First-principles data

r²SCAN+rVV10 gives V_O near the interface of amorphous Al$_2$O$_3$ deposited on monolayer WSe$_2$ (5.8 Å into the amorphous Al2O3 from interface 1, total charge +1, reaction: H in the O vacancy → the vacancy + H on a nearby anion) (remark: one path at one site in one model; only H's modes are counted; not checked against measurements) a zero-point energy correction to the forward activation energy, with hydrogen of -0.060 eV, a ΔZPE of the forward barrier for D of -0.042 eV, a zero-point contribution to the barrier of the back reaction with hydrogen of -0.124 eV, a zero-point vibrational energy correction to the reverse activation barrier, deuterium isotope of -0.087 eV, a ZPE correction to the reaction energy (H) of 0.064 eV and a ΔE$_{ZPE}$ (reaction, D) of 0.045 eV.
r2SCAN gives missing O atom near the interface of amorphous Al$_2$O$_3$ with amorphous SiO$_2$ (6.1 Å into the amorphous SiO2 from interface 1, total charge 0, reaction: among the atoms of Si-Si + HF, a step that breaks F-H and forms Si-H and Si-F) (remark: one path at one site in one model; a more direct path may be much lower; may include a change elsewhere in the stack; the reactants have a lower arrangement; only H's modes are counted, with one too many at the saddle; not checked against measurements) a zero-point energy correction to the forward activation energy, with hydrogen of -0.053 eV, a ΔZPE of the forward barrier for D of -0.038 eV, a zero-point contribution to the barrier of the back reaction with hydrogen of -0.005 eV, a zero-point vibrational energy correction to the reverse activation barrier, deuterium isotope of -0.003 eV, a ZPE correction to the reaction energy (H) of -0.049 eV and a ΔE$_{ZPE}$ (reaction, D) of -0.034 eV.
r2SCAN gives a C dangling bond back-bonded to three Si atoms near the interface of SiO$_2$ on the polar (0001) and (000-1) faces of 4H-SiC (0.8 Å into the 4H-SiC from interface 2, the C face, (000-1), of 4H-SiC against SiO2, total charge 0, reaction: C-H + HF → C-F + H2) (remark: one path at one site in one model; an end point may not be fully relaxed; only H's modes are counted; not checked against measurements) a zero-point energy correction to the forward activation energy, with hydrogen of -0.186 eV, a ΔZPE of the forward barrier for D of -0.131 eV, a zero-point contribution to the barrier of the back reaction with hydrogen of 0.052 eV, a zero-point vibrational energy correction to the reverse activation barrier, deuterium isotope of 0.037 eV, a ZPE correction to the reaction energy (H) of -0.237 eV and a ΔE$_{ZPE}$ (reaction, D) of -0.168 eV.
r2SCAN predicts that an O vacancy near the interface of SiO$_2$ on Si$_{0.5}$Ge$_{0.5}$(001) at the in-plane lattice constant of Si (2.0 Å into the amorphous SiO2 from interface 1, total charge 0, reaction: Si-Si + H2 → Si-H + H-Si) (remark: one path at one site in one model; may include a change elsewhere in the stack; only H's modes are counted; not checked against measurements) has a zero-point energy correction to the forward activation energy, with hydrogen of -0.021 eV, a ΔZPE of the forward barrier for D of -0.015 eV, a zero-point contribution to the barrier of the back reaction with hydrogen of -0.104 eV, a zero-point vibrational energy correction to the reverse activation barrier, deuterium isotope of -0.074 eV, a ZPE correction to the reaction energy (H) of 0.084 eV and a ΔE$_{ZPE}$ (reaction, D) of 0.059 eV.
r2SCAN predicts that an As DB (AsGaIn back-bonded) near Al$_2$O$_3$/In$_{0.5}$Ga$_{0.5}$As(001) with As termination (1.4 Å into the In0.5Ga0.5As from interface 2, the lower As-terminated (001) face of In0.5Ga0.5As against Al2O3, total charge 0, reaction: As-H + H′2 → As-H′ + HH′) (remark: one path at one site in one model; an end point may not be fully relaxed; more than one step, with one saddle converged; the path dips below its start; only H's modes are counted; not checked against measurements) has a zero-point energy correction to the forward activation energy, with hydrogen of -0.094 eV, a ΔZPE of the forward barrier for D of -0.066 eV, a zero-point contribution to the barrier of the back reaction with hydrogen of -0.094 eV, a zero-point vibrational energy correction to the reverse activation barrier, deuterium isotope of -0.066 eV, a ZPE correction to the reaction energy (H) of 0.000 eV and a ΔE$_{ZPE}$ (reaction, D) of 0.000 eV.
r2SCAN predicts that V_O near the orthorhombic HfO$_2$(100)/amorphous Al$_2$O$_3$ interface (0.7 Å into the amorphous Al2O3 from interface 1, total charge 0, reaction: the O vacancy + H2 → 2 H on its cations) (remark: one path at one site in one model; may include a change elsewhere in the stack; only H's modes are counted, with one too many at the saddle; not checked against measurements) has a zero-point energy correction to the forward activation energy, with hydrogen of -0.050 eV, a ΔZPE of the forward barrier for D of -0.035 eV, a zero-point contribution to the barrier of the back reaction with hydrogen of -0.062 eV, a zero-point vibrational energy correction to the reverse activation barrier, deuterium isotope of -0.044 eV, a ZPE correction to the reaction energy (H) of 0.012 eV and a ΔE$_{ZPE}$ (reaction, D) of 0.008 eV.
r²SCAN+rVV10 predicts that V_O near the interface of amorphous HfO$_2$ deposited on monolayer MoS$_2$ (2.1 Å into the amorphous HfO2 from interface 1, total charge +1, reaction: H in the O vacancy → the vacancy + H on a nearby anion) (remark: one path at one site in one model; may include a change elsewhere in the stack; only H's modes are counted; not checked against measurements) has a zero-point energy correction to the forward activation energy, with hydrogen of -0.064 eV, a ΔZPE of the forward barrier for D of -0.046 eV, a zero-point contribution to the barrier of the back reaction with hydrogen of -0.167 eV, a zero-point vibrational energy correction to the reverse activation barrier, deuterium isotope of -0.118 eV, a ZPE correction to the reaction energy (H) of 0.103 eV and a ΔE$_{ZPE}$ (reaction, D) of 0.073 eV.